According to MS2, Mg2TlAl (F-43m, #216) (remark: doubtful) has a mean Fermi velocity of 9.210 10⁵ m/s.

At the DFT (r2SCAN) level, SnCdSe2 (P4/mmm, #123) (-1.2% uniaxial strain along [001]) (remark: doubtful) shows a mean Fermi velocity of 7.233 10⁵ m/s.